Calculations on an O atom (bonded to 3 In and 1 Ga at 1.84 to 2.52 Å) in amorphous In-Ga-O with In:Ga = 3:1 (pristine structure from quench run 5) with LAK on r2SCAN geometries (remark: such values missed their lab check; a learned potential made the glass; the sign means little, as η is near 1) yield a quadrupole coupling C_Q of ¹⁷O of -3.31 MHz.
With HSE06 on r2SCAN geometries, we obtain for an O atom (bonded to 1 In and 3 Zn; 3.23 Å from the defect) at an O vacancy with one H 2.3 Å away (charge -1; as H on metal; the missing O was bonded to 1 In and 3 Zn; the metals nearest to the vacant site are In at 1.9 Å, Zn at 2.0 Å, Zn at 2.2 Å, Zn at 2.2 Å and In at 3.0 Å) in amorphous In-Zn-O with In:Zn = 1:1 (remark: such values missed their lab check; a learned potential made the glass; it may ionize in a larger cell; metals trap two of the electrons, and in HSE06 such forms are almost never as stable as charge +1) a quadrupole coupling C_Q of ¹⁷O of 2.54 MHz.
With r2SCAN, we obtain for an O atom (bonded to 2 In and 1 Zn; 3.94 Å from the defect) at an O vacancy (charge +2; the missing O was bonded to 2 In and 1 Ga; nearest metals In at 2.0 Å, In at 2.3 Å, Ga at 2.5 Å, In at 3.1 Å and In at 3.4 Å) in amorphous In-Ga-Zn-O (In:Ga:Zn = 2:1:1) (remark: such values missed their lab check; a learned potential made the glass; includes a lasting rearrangement of the glass) a quadrupole coupling C_Q of ¹⁷O of 4.16 MHz and a field-gradient asymmetry η of 0.50.
Calculations on an O atom (bonded to 3 In and 1 Ga; 2.65 Å from the defect) at interstitial H (charge -1; as H on metal; nearest metals Zn at 1.9 Å, Ga at 2.0 Å, In at 2.1 Å, In at 3.1 Å and In at 3.1 Å) in amorphous In-Ga-Zn-O (In:Ga:Zn = 10:1:1) with LAK on r2SCAN geometries (remark: such values missed their lab check; a learned potential made the glass; usually not the lowest form at this charge) yield a quadrupole coupling C_Q of ¹⁷O of 1.99 MHz.
With r2SCAN, we obtain for an O atom (bonded to 3 Ga; 2.95 Å from the defect) at an O vacancy holding one H (charge +1; as H on metal; the missing O was bonded to 3 Ga; nearest metals Ga at 1.7 Å, Ga at 1.8 Å, Ga at 2.6 Å, Ga at 3.3 Å and Ga at 3.4 Å) in amorphous Ga-Zn-O with Ga:Zn = 5:1 (remark: such values missed their lab check; a learned potential made the glass; includes a lasting rearrangement of the glass) a quadrupole coupling C_Q of ¹⁷O of 6.03 MHz and a field-gradient asymmetry η of 0.56.
With r2SCAN, we obtain for an O atom (bonded to 2 Ga and 1 Zn; 2.55 Å from the defect) at interstitial H (charge -1; as H on metal; nearest metals Zn at 1.7 Å, In at 1.8 Å, Ga at 2.8 Å, Ga at 2.9 Å and Ga at 3.4 Å) in amorphous In-Ga-Zn oxide (In:Ga:Zn = 1:4:1) (remark: such values missed their lab check; a learned potential made the glass; usually not the lowest form at this charge) a quadrupole coupling C_Q of ¹⁷O of 4.32 MHz and a field-gradient asymmetry η of 0.76.
With r2SCAN with semicore states, we obtain for an O atom (bonded to 1 Ga and 3 Zn at 1.89 to 2.04 Å) in amorphous Ga-Zn-O with Ga:Zn = 1:2 (pristine structure from quench run 3) (remark: such values missed their lab check; a learned potential made the glass) a quadrupole coupling C_Q of ¹⁷O of -2.58 MHz.
Calculations on an O atom (bonded to 2 Ga and 1 Zn at 1.79 to 2.11 Å) in amorphous Ga-Zn-O with Ga:Zn = 1:1 (pristine structure from quench run 5) with LAK on r2SCAN geometries (remark: such values missed their lab check; a learned potential made the glass) yield a quadrupole coupling C_Q of ¹⁷O of 5.33 MHz.
With r2SCAN, we obtain for an O atom (bonded to 1 In, 1 Ga and 1 Zn; to 2 In, 1 Ga and 1 Zn without the defect; 3.20 Å from the defect) at an O vacancy holding one H (charge -1; as H on metal; the missing O was bonded to 1 In, 1 Ga and 1 Zn; nearest metals Ga at 1.5 Å, Zn at 1.9 Å, In at 2.0 Å, Zn at 3.4 Å and Zn at 3.7 Å) in amorphous In-Ga-Zn-O (In:Ga:Zn = 2:1:2) (remark: such values missed their lab check; a learned potential made the glass; it may ionize in a larger cell; metals trap two of the electrons, and in HSE06 such forms are almost never as stable as charge +1) a quadrupole coupling C_Q of ¹⁷O of 2.75 MHz and a field-gradient asymmetry η of 0.46.
With HSE06 on r2SCAN geometries, we obtain for an O atom (bonded to 2 In and 1 Ga; 3.04 Å from the defect) at an O vacancy holding one H (charge -1; as H on metal; the missing O was bonded to 1 In and 2 Ga; nearest metals Ga at 1.8 Å, Ga at 2.0 Å, In at 2.4 Å, Ga at 2.8 Å and In at 3.1 Å) in amorphous In-Ga oxide (In:Ga = 2:1) (remark: such values missed their lab check; a learned potential made the glass; it may ionize in a larger cell; metals trap two of the electrons, and in HSE06 such forms are almost never as stable as charge +1; the sign means little, as η is near 1) a quadrupole coupling C_Q of ¹⁷O of 5.37 MHz.
With LAK on r2SCAN geometries, we obtain for an O atom (bonded to 3 In and 1 Zn; 3.85 Å from the defect) at interstitial H (charge +1; as a hydroxyl; nearest metals Zn at 2.4 Å, In at 2.5 Å, Zn at 2.5 Å, In at 2.6 Å and Zn at 3.0 Å) in amorphous In-Zn-O with In:Zn = 1:3 (remark: such values missed their lab check; a learned potential made the glass; the sign means little, as η is near 1) a quadrupole coupling C_Q of ¹⁷O of 1.75 MHz.
With LAK on r2SCAN geometries, we obtain for an O atom (bonded to 2 In and 1 Zn; to 3 In and 1 Zn without the defect; 3.34 Å from the defect) at interstitial H (charge +1; as a hydroxyl; nearest metals In at 2.5 Å, Ga at 2.5 Å, Zn at 2.9 Å, In at 2.9 Å and In at 3.1 Å) in amorphous In-Ga-Zn-O (In:Ga:Zn = 5:1:3) (remark: such values missed their lab check; a learned potential made the glass; includes a lasting rearrangement of the glass) a quadrupole coupling C_Q of ¹⁷O of 4.48 MHz.
Calculations on an O atom (bonded to 1 In, 2 Ga and 1 Zn; 2.93 Å from the defect) at an O vacancy with one H 3.6 Å away (charge -1; as H on metal; the missing O was bonded to 1 Ga and 3 Zn; the metals nearest to the vacant site are Zn at 1.2 Å, Ga at 1.6 Å, Zn at 2.4 Å, Ga at 3.0 Å and Ga at 3.5 Å) in amorphous In-Ga-Zn-O (In:Ga:Zn = 1:3:2) with r2SCAN (remark: such values missed their lab check; a learned potential made the glass; metals trap two of the electrons, and in HSE06 such forms are almost never as stable as charge +1) yield a quadrupole coupling C_Q of ¹⁷O of -2.45 MHz and a field-gradient asymmetry η of 0.74.
With LAK on r2SCAN geometries, we obtain for an O atom (bonded to 2 In and 1 Zn at 1.92 to 2.08 Å) in amorphous In-Ga-Zn-O (In:Ga:Zn = 3:2:1) (pristine structure from quench run 7) (remark: such values missed their lab check; a learned potential made the glass) a quadrupole coupling C_Q of ¹⁷O of 6.37 MHz.
With r2SCAN, we obtain for an O atom (bonded to 2 In and 2 Zn; 3.34 Å from the defect) at interstitial H (charge -1; as H on metal; nearest metals Zn at 1.7 Å, In at 1.9 Å, Zn at 2.8 Å, Zn at 3.0 Å and Zn at 3.4 Å) in amorphous In-Zn oxide (In:Zn = 2:1) (remark: such values missed their lab check; a learned potential made the glass; usually not the lowest form at this charge; includes a lasting rearrangement of the glass) a quadrupole coupling C_Q of ¹⁷O of 4.72 MHz and a field-gradient asymmetry η of 0.40.
Calculations on an O atom (bonded to 3 In at 2.06 to 2.21 Å) in amorphous In-Ga-Zn-O (In:Ga:Zn = 3:1:1) (pristine structure from quench run 8) with r2SCAN with semicore states (remark: such values missed their lab check; a learned potential made the glass) yield a quadrupole coupling C_Q of ¹⁷O of 3.37 MHz.
Calculations on an O atom (bonded to 3 In and 1 Zn; 3.78 Å from the defect) at interstitial H (charge -1; as a hydroxyl; nearest metals Zn at 2.3 Å, Zn at 2.3 Å, Zn at 2.5 Å, Zn at 2.6 Å and Zn at 2.8 Å) in amorphous In-Ga-Zn-O (In:Ga:Zn = 2:1:3) with r2SCAN (remark: such values missed their lab check; a learned potential made the glass; metals trap two of the electrons, and in HSE06 such forms are almost never as stable as charge +1; includes a lasting rearrangement of the glass) yield a quadrupole coupling C_Q of ¹⁷O of -2.31 MHz and a field-gradient asymmetry η of 0.61.
Calculations on an O atom (bonded to 1 In and 2 Ga at 1.86 to 2.23 Å) in amorphous In-Ga-Zn oxide (In:Ga:Zn = 2:3:1) (defect-free, quenched sample 6) with r2SCAN with semicore states (remark: such values missed their lab check; a learned potential made the glass) yield a quadrupole coupling C_Q of ¹⁷O of 5.21 MHz.
With r2SCAN, we obtain for an O atom (bonded to 2 In and 1 Ga; 3.78 Å from the defect) at interstitial H (charge +1; as a hydroxyl; nearest metals In at 2.5 Å, In at 2.5 Å, In at 2.8 Å, In at 3.0 Å and In at 3.3 Å) in amorphous In-Ga-Zn-O (In:Ga:Zn = 4:1:1) (remark: such values missed their lab check; a learned potential made the glass) a quadrupole coupling C_Q of ¹⁷O of 4.75 MHz and a field-gradient asymmetry η of 0.76.
Calculations on an O atom (neighbours Ga at 1.81 Å (which has 4 O), In at 2.06 Å (5 O), In at 2.11 Å (6 O); 2.13 Å from the defect) at an O vacancy (charge +2; the missing O was bonded to 1 In, 1 Ga and 1 Zn; nearest metals Ga at 2.4 Å, In at 2.5 Å, Zn at 2.6 Å, Ga at 2.8 Å and Zn at 3.3 Å) in amorphous InGaZnO4 of low density (5.24 g/cm³) with HSE06 on r2SCAN geometries (remark: such values missed their lab check; a learned potential made the glass) yield a quadrupole coupling C_Q of ¹⁷O of 5.58 MHz and a field-gradient asymmetry η of 0.18.
Calculations on an O atom (bonded to 1 Ga and 2 Zn; 3.20 Å from the defect) at an O vacancy holding one H (charge +1; as H on metal; the missing O was bonded to 1 Ga and 2 Zn; nearest metals Ga at 1.9 Å, Zn at 1.9 Å, Zn at 2.5 Å, Ga at 3.3 Å and Zn at 3.4 Å) in amorphous In-Ga-Zn-O (In:Ga:Zn = 1:1:2) with HSE06 on r2SCAN geometries (remark: such values missed their lab check; a learned potential made the glass) yield a quadrupole coupling C_Q of ¹⁷O of 4.88 MHz.
With HSE06 on r2SCAN geometries, we obtain for an O atom (bonded to 2 Ga and 1 Zn; 3.52 Å from the defect) at an O vacancy holding one H (charge -1; as H on metal; the missing O was bonded to 2 Ga and 1 Zn; nearest metals Ga at 1.6 Å, Zn at 1.8 Å, Ga at 3.1 Å, Zn at 3.4 Å and Ga at 3.5 Å) in amorphous Ga-Zn-O with Ga:Zn = 2:1 (remark: such values missed their lab check; a learned potential made the glass; metals trap two of the electrons) a quadrupole coupling C_Q of ¹⁷O of 5.93 MHz.
With LAK on r2SCAN geometries, we obtain for an O atom (bonded to 2 In and 1 Ga at 1.83 to 2.13 Å) in amorphous In-Ga-O with In:Ga = 1:1 (pristine structure from quench run 6) (remark: such values missed their lab check; a learned potential made the glass) a quadrupole coupling C_Q of ¹⁷O of 3.90 MHz.
Calculations on an O atom (bonded to 1 In and 3 Zn; 3.86 Å from the defect) at interstitial H (charge -1; as a hydroxyl; nearest metals Zn at 2.5 Å, Zn at 2.7 Å, In at 2.8 Å, In at 2.8 Å and In at 2.9 Å) in amorphous In-Zn oxide (In:Zn = 5:1) with HSE06 on r2SCAN geometries (remark: such values missed their lab check; a learned potential made the glass; it may ionize in a larger cell; metals trap two of the electrons, and in HSE06 such forms are almost never as stable as charge +1) yield a quadrupole coupling C_Q of ¹⁷O of -3.00 MHz.
Calculations on an O atom (bonded to 3 In and 1 Ga; 3.98 Å from the defect) at interstitial H (charge -1; as H on metal; nearest metals Ga at 1.8 Å, In at 2.0 Å, In at 2.7 Å, Ga at 3.2 Å and In at 3.4 Å) in amorphous In-Ga-O with In:Ga = 1:2 with HSE06 on r2SCAN geometries (remark: such values missed their lab check; a learned potential made the glass; usually not the lowest form at this charge) yield a quadrupole coupling C_Q of ¹⁷O of 3.17 MHz.
Calculations on an O atom (bonded to 3 Ga at 1.89 to 1.92 Å) (the higher in coupling of 2 such) in Ga$_2$O$_3$ in the amorphous phase (pristine structure from quench run 8) with r2SCAN with semicore states (remark: such values missed their lab check; a learned potential made the glass) yield a quadrupole coupling C_Q of ¹⁷O of 6.14 MHz.
With r2SCAN, we obtain for an O atom (neighbours In at 2.15 Å (which has 5 O), In at 2.16 Å (5 O), In at 2.27 Å (4 O), In at 2.33 Å (6 O); 2.94 Å from the defect) at an O vacancy (charge 0; the missing O was bonded to 3 In; nearest metals In at 1.9 Å, In at 2.0 Å, In at 2.3 Å, In at 2.5 Å and In at 3.4 Å) in In$_2$O$_3$ in the amorphous phase (remark: such values missed their lab check; a learned potential made the glass; it may ionize in a larger cell; includes a lasting rearrangement of the glass) a quadrupole coupling C_Q of ¹⁷O of -1.86 MHz and a field-gradient asymmetry η of 0.27.
Calculations on an O atom (bonded to 1 In, 1 Ga and 1 Zn; 3.79 Å from the defect) at an O vacancy holding two H (charge +2; as one H on metal and a hydroxyl; the missing O was bonded to 2 Ga and 1 Zn; nearest metals Ga at 1.8 Å, Ga at 1.9 Å, Zn at 2.6 Å, Zn at 3.2 Å and Ga at 3.4 Å) in amorphous In-Ga-Zn-O (In:Ga:Zn = 1:3:6) with r2SCAN (remark: such values missed their lab check; a learned potential made the glass) yield a quadrupole coupling C_Q of ¹⁷O of 3.62 MHz and a field-gradient asymmetry η of 0.54.
Calculations on an O atom (bonded to 1 In and 2 Ga; 3.64 Å from the defect) (the lower in coupling of 2 such) at interstitial H (charge -1; as a hydroxyl; nearest metals Ga at 2.2 Å, In at 2.6 Å, Ga at 2.8 Å, Ga at 2.8 Å and Ga at 3.1 Å) in amorphous In-Ga-O with In:Ga = 1:5 with LAK on r2SCAN geometries (remark: such values missed their lab check; a learned potential made the glass; metals trap two of the electrons, and in HSE06 such forms are almost never as stable as charge +1; includes a lasting rearrangement of the glass) yield a quadrupole coupling C_Q of ¹⁷O of 3.57 MHz.
Calculations on an O atom (bonded to 4 Zn; 3.31 Å from the defect) at an O vacancy (charge 0; the missing O was bonded to 4 Zn; nearest metals Zn at 1.5 Å, Zn at 1.5 Å, Zn at 1.9 Å, Zn at 2.4 Å and Zn at 3.4 Å) in amorphous Ga-Zn-O with Ga:Zn = 1:5 with LAK on r2SCAN geometries (remark: such values missed their lab check; a learned potential made the glass) yield a quadrupole coupling C_Q of ¹⁷O of 2.19 MHz.
With r2SCAN with semicore states, we obtain for an O atom (bonded to 1 In and 3 Zn at 1.94 to 2.10 Å) in amorphous In-Zn oxide (In:Zn = 1:2) (defect-free, quenched sample 6) (remark: such values missed their lab check; a learned potential made the glass) a quadrupole coupling C_Q of ¹⁷O of -1.61 MHz.
With r2SCAN, we obtain for an O atom (bonded to 4 Zn; 3.50 Å from the defect) at an O vacancy (charge +2; the missing O was bonded to 4 Zn; nearest metals Zn at 1.9 Å, Zn at 1.9 Å, Zn at 2.1 Å, Zn at 2.3 Å and Zn at 3.4 Å) in amorphous In-Zn-O with In:Zn = 1:5 (remark: such values missed their lab check; a learned potential made the glass; includes a lasting rearrangement of the glass) a quadrupole coupling C_Q of ¹⁷O of -2.24 MHz and a field-gradient asymmetry η of 0.42.